Within r2SCAN meta-GGA, an O atom (bonded to 1 In and 2 Ga; 3.46 Å from the defect) at interstitial H (charge -1; as a hydroxyl; nearest metals Ga at 2.3 Å, In at 2.6 Å, In at 2.7 Å, Ga at 2.7 Å and Ga at 2.7 Å) in amorphous oxide of In and Ga in the atomic ratio 1:1 (remark: such values missed their lab check; a learned potential made the glass; metals trap two of the electrons, and in HSE06 such forms are almost never as stable as charge +1; includes a lasting rearrangement of the glass) is found to have a quadrupole coupling C_Q of ¹⁷O of 5.20 MHz and a field-gradient asymmetry η of 0.68.

Within r2SCAN+rVV10//rev-vdW-DF2, the reaction Ni(tmeda)Cl2(g) + H2O2(g) → Ni(s) + tmeda(g) + O2(g) + 2 HCl(g) (tmeda: tetramethylethylenediamine) (remark: this method missed its lab check, putting depositions too far uphill) is found to have an electronic reaction energy of 2.75 eV, a reaction free energy with each gas at 1 bar (200 °C) of 0.96 eV, a reaction free energy with each gas at 1 bar (300 °C) of 0.65 eV and a reaction free energy with each gas at 1 bar (400 °C) of 0.35 eV.

Within r2SCAN on r2SCAN+rVV10 geometries, the reaction Ge-S + NH3 → Ge-NH2 + H-S of one molecule with one Ge-S bond in glassy GeS$_2$ (attack at the Ge of one GeS2 unit, 2.42 Å bond picked for low final-state energy, leaving S shared by 2 Ge with a bridging angle of 89°) (remark: not checked against measurements; a learned potential made the glass; includes a lasting rearrangement of the glass) is found to have an energy of the molecule beside the bond before it reacts (relative to the free gas and the empty glass) of -0.38 eV.

Within r2SCAN+rVV10, the reaction GaCl(g) → GaCl* (adsorption of a growth species) on clean GaP(110) (1.25 nm² cell) (remark: charges from the smooth valence density) is found to have a Bader charge of the adsorbed Ga atom of 0.61 e and a Bader charge of the adsorbed Cl atom of -0.62 e.

Within HSE06 on r2SCAN geometries, an O atom (bonded to 1 Ga and 2 Zn; 3.56 Å from the defect) at interstitial H (charge -1; as a hydroxyl; nearest metals Ga at 2.4 Å, Zn at 2.4 Å, Zn at 2.5 Å, Zn at 2.6 Å and Zn at 2.7 Å) in amorphous oxide of Ga and Zn in the atomic ratio 1:2 (remark: such values missed their lab check; a learned potential made the glass; metals trap two of the electrons, and in HSE06 such forms are almost never as stable as charge +1) is found to have a quadrupole coupling C_Q of ¹⁷O of 5.67 MHz.

Within RPBE on rescaled rev-vdW-DF2 geometries, Ir substituting for one Si atom 2.7 Å below the Si-terminated (10$\bar{1}$1) surface of MoSi$_2$ in its hexagonal form (remark: the same calculation in rev-vdW-DF2 missed its lab check on pure metals) is found to have a substitution energy (Ir taken from solid Ir, Si returned to solid Si) of 1.12 eV and a segregation energy (from the like site 4.5 Å deep, negative if this site is favored) of -0.60 eV.

Within r2SCAN+rVV10, the band of the skeletal bend at Ti bonded to three N and three O (mixed with the motion of the slab's own bonds; 5 modes per cell) on TiN(111), with a full layer of O in the places of the next N (0.9 nm² surface cell) (remark: such values missed their lab check in r2SCAN+rVV10; an idealized termination; less sure, as it couples to atoms that were held) is found to have a harmonic wavenumber of the band's lowest mode of 311 cm-1 and a harmonic wavenumber of the band's highest mode of 341 cm-1.

A Zn atom (neighbours O at 1.87, 2.00 and 2.03 Å; nearest metal Zn at 2.75 Å; 1.94 Å from the defect) with the most spin in its sphere at an O vacancy with one H 2.7 Å away (charge 0; as H on metal; the missing O was bonded to 1 In and 3 Zn; the metals nearest to the vacant site are Zn at 1.8 Å, Zn at 1.9 Å, Zn at 1.9 Å, In at 2.6 Å and In at 2.9 Å) in amorphous oxide of In and Zn in the atomic ratio 1:2 was studied in LAK on r2SCAN geometries (remark: a learned potential made the glass; it may ionize in a larger cell; this form is never the stable one in HSE06), where its net s spin on the atom (in its PAW sphere) equals 0.071 electrons, its net p spin on the atom (in its PAW sphere) equals 0.067 electrons and its net d spin on the atom (in its PAW sphere) equals -0.002 electrons.

Within harmonic transition-state theory on r2SCAN+rVV10//rev-vdW-DF2, the reaction IrCp(CO)* → Ir(Cp)* + CO* on Ir(211) (remark: the same calculation in rev-vdW-DF2 missed its lab check on barriers; an adsorbate's ring lies on the surface, and has nearly left its metal) is found to have a log10 of the forward rate constant in s⁻¹ (200 °C) of 7.1, a log10 of the forward rate constant in s⁻¹ (300 °C) of 8.1 and a log10 of the forward rate constant in s⁻¹ (400 °C) of 8.9.

Within binary-encounter-Bethe (BEB) theory on Hartree-Fock orbitals with an ωB97M-V threshold, gaseous NiO (name: nickel monoxide) (remark: not checked against measurements; its ionization threshold is unsure) is found to have an electron-impact ionization rate coefficient (Maxwellian electrons, kT = 2 eV) of 2.4e-16 m³/s, an electron-impact ionization rate coefficient (Maxwellian electrons, kT = 3 eV) of 1.6e-15 m³/s, an electron-impact ionization rate coefficient (Maxwellian electrons, kT = 5 eV) of 9e-15 m³/s and an electron-impact ionization rate coefficient (Maxwellian electrons, kT = 10 eV) of 4e-14 m³/s.

the reaction Rh(acac)(cod)* → Rh(acac)* + cod* on Rh(211) (acac: acetylacetonate, cod: 1,5-cyclooctadiene) was studied in RPBE//rev-vdW-DF2 (remark: the barrier may be too low, as DFT didn't follow the whole path; the barrier may be far too high, as the path may not begin at the reactant's lowest pose; DFT didn't follow the whole path), where its activation barrier from the adsorbed reactant equals 0.35 eV and its energy of the transition state relative to the gas-phase reactant equals 0.19 eV.

Within RPBE, a regular Si-Si bond near the interface of SiO$_2$ on relaxed Si$_{0.25}$Ge$_{0.75}$(001) (0.7 Å into the Si0.25Ge0.75 from interface 2, total charge 0, reaction: Si-Si + H2O → Si-OH + H-Si) (remark: one path at one site in one model; the bonds that change differ from those named; not checked against measurements) is found to have an energy of the transition state relative to the neutral site alone and H2O in the gas of 2.38 eV and an energy of the final state relative to the neutral site alone and H2O in the gas of 1.02 eV.

Within HSE06 hybrid DFT, Mg on Si's site next to Ti on Si's site in β-Si3N4 [P63/m] (charge -1, spin 1/2, about C1 symmetry, nucleus: N with 3 Si at 1.73 to 1.77 Å, 2.85 Å from the atom with the most spin) is found to have an isotropic ¹⁴N hyperfine coupling a of 5.80 MHz, an axial ¹⁴N hyperfine coupling b (A∥ = a + 2b) of 4.71 MHz, a quadrupole coupling eQVzz/h of ¹⁴N of -1.52 MHz, a field-gradient asymmetry η of 0.10, a net spin on the atom (in its Voronoi cell) of 0.081 electrons and a net s spin on the atom (in its PAW sphere) of 0.003 electrons.

Within r2SCAN meta-GGA, a-InGaZnO (In:Ga:Zn = 2:1:2) with one O atom replaced by Cl (original local environment of the O site: 1 Ga at 1.94 Å, 2 Zn at 1.98 and 1.99 Å, 1 In at 2.22 Å) (remark: a learned potential made the glass; not checked against measurements; one site in one model) is found to have a Fermi level, counted upwards from the conduction band minimum, at which the ion takes two electrons and parts into a neutral O vacancy and a distant ion (charge +1) of 1.03 eV.

Within TASK, interstitial H near Si$_3$N$_4$-covered polar faces of Al$_{0.25}$Ga$_{0.75}$N (Si$_3$N$_4$/Al$_{0.25}$Ga$_{0.75}$N(000$\bar{1}$) (N face) interface 2, 2.0 Å into the Al$_{0.25}$Ga$_{0.75}$N, 1 N bonded at q = +1, 3 Al bonded at q = -1) (remark: one site in one model; the same calculation in HSE06 missed its lab check) is found to have an effective correlation energy U (charge 0) of -2.74 eV.

an unsupported (111) nanosheet comprising 3 cationic layers of orthorhombic Pca21-HfO$_2$ (c-axis polarization, 1×2 surface periodicity, positive face gaining and negative face losing 1 O²⁻ per 90 Å²) was studied in r2SCAN+rVV10 (remark: not checked against measurements), where its polar displacement in the film's middle as a share of the bulk's (along the bulk's direction) equals 92 % and its polar displacement of the cations relative to the anions in the film's middle (toward the positive face) equals 0.156 Å.